Calculated properties

[DFT (LDA)] RuO2 (C2/m), (001) surface, 10.8 Å film (remark: doubtful: it includes the strain energy of another functional's geometry): surface energy per unit area = 1.27 J/m^2
[hybrid DFT (HSE06)] (100) AgCu2Mg surface (I4/mmm, no. 139), 5.8-Å-thick slab (remark: doubtful: it includes the strain energy of another functional's geometry): surface energy per unit area = 1.05 J/m^2